Calculated properties

Compound; System; Theory; Remark; Binding energy (positive if bound) relative to interstitial H 6.7 Å into the Si0.5Ge0.5 (Fermi level at the VBM of Si0.5Ge0.5) [eV]
a Si dangling bond (backed by two Si and one Ge) with added H near the interface of HfO2/SiO2 on Si0.5Ge0.5(001) strained to Si; 0.6 Å into the Si0.5Ge0.5 from interface 1, the upper (001) face of Si0.5Ge0.5 against SiO2; r2SCAN meta-GGA; "one site in one model; a lower structure may be missing; includes a wider rearrangement of the stack; the same calculation in HSE06 missed its lab check"; 2.51